{"compound": "gas-phase reaction TaF3Cl2 → TaF2Cl2 + F", "method": "a collision-limit estimate on CCSD(T)//PBE0-D3(BJ)", "remark": "not checked against measurements", "log10 of an upper bound on the high-pressure rate constant in s⁻¹ (200 °C)": -43.7, "log10 of an upper bound on the high-pressure rate constant in s⁻¹ (300 °C)": -33.1, "log10 of an upper bound on the high-pressure rate constant in s⁻¹ (400 °C)": -25.5}
{"compound": "amorphous In-Ga-Zn oxide (In:Ga:Zn = 1:1:4)", "system": "O atom (neighbours Zn at 1.95 Å (which has 4 O), Zn at 2.09 Å (4 O), Zn at 2.12 Å (5 O), In at 2.13 Å (5 O)), defect-free, quenched sample 1, 1 eV broadening, energy scale calibrated to ZnO's measured peak", "method": "LAK with a full core hole on r²SCAN geometries", "remark": "not checked against measurements; a learned potential made the glass", "peak cross-section of the O K-edge absorption (1st of 2 peaks) [Mb]": 1.13, "peak cross-section of the O K-edge absorption (2nd of 2 peaks) [Mb]": 0.35}
{"compound": "the reaction CH3NHC* → CH3NC* + H* on Ru(0001)", "method": "harmonic transition-state theory on optB88-vdW//rev-vdW-DF2", "remark": "the same calculation in rev-vdW-DF2 missed its lab check on barriers", "log10 of the forward rate constant in s⁻¹ (200 °C)": 3.0, "log10 of the forward rate constant in s⁻¹ (300 °C)": 4.8, "log10 of the forward rate constant in s⁻¹ (400 °C)": 6.2, "log10 of the backward rate constant in s⁻¹ (300 °C, per site at unit coverages)": 4.2}
{"compound": "O vacancy with one extra N atom near the interface between (001)-oriented bixbyite In₂O₃ and an amorphous Al₂O₃ overlayer", "system": "2.4 Å into the bixbyite In2O3 from interface 1", "method": "HSE06", "remark": "one site in one model", "net spin moment (charge state -1) [μB]": 0.00, "length of the N atom's shortest bond, to In (charge state -1) [Å]": 2.07, "intrinsic atomic orbital (IAO) charge of the N atom (charge state -1) [e]": -0.97}
{"compound": "non-crystalline SiO₂ with 4.1 surface OH groups per square nanometer", "system": "reaction O-H* + MoO2Cl2 → O-MoO2Cl* + HCl at a full inhibitor layer of butylphosphonic acid (bound by BuPO3H2 + OH* → PC4H10O3* + H2O; 3.4 per nm²), less one molecule per cell,, 1.45 nm² cell", "method": "HSE06-D3(BJ)//r²SCAN+rVV10", "remark": "not checked against measurements; one patch of a glass that a learned potential made; the separated products may be too high; the slab has a lower form", "reaction energy (from the separated reactants to the separated products) [eV]": -0.47}
{"compound": "indium gallium oxide (amorphous, 3 In per 1 Ga)", "system": "O atom (bonded to 3 In and 1 Ga; 2.84 Å from the defect) at an O vacancy (charge 0; the missing O was bonded to 1 In and 2 Ga; nearest metals Ga at 1.6 Å, Ga at 1.9 Å, In at 2.0 Å, Ga at 3.2 Å and In at 3.2 Å)", "method": "HSE06 on r²SCAN geometries", "remark": "such values missed their lab check; a learned potential made the glass", "quadrupole coupling C_Q of ¹⁷O [MHz]": -2.27}
{"compound": "gas-phase reaction Rh2Cl2(CO)4 → 2 RhCl(CO)2", "method": "ωB97M(2)//PBE0-D3(BJ)", "remark": "not checked against measurements", "dissociation enthalpy at 298 K [kJ/mol]": 263.0}
{"compound": "hydroxylated bixbyite In2O3(111), with 3.4 bridging OH per nm²", "system": "reaction O-H* + Hf(NEtMe)4 → O-Hf(NEtMe)3* + HNEtMe (first ligand exchange), 1.78 nm² cell", "method": "RPBE//r²SCAN+rVV10", "remark": "r2SCAN+rVV10 missed its lab check on barriers; a barrierless path may exist", "activation barrier (from the adsorbed state) [eV]": 0.10, "transition-state energy (relative to the separated reactants) [eV]": 1.15, "reverse barrier (from the adsorbed products) [eV]": 0.43, "overall barrier (largest rise from any state to a later one, desorption included) [eV]": 1.15}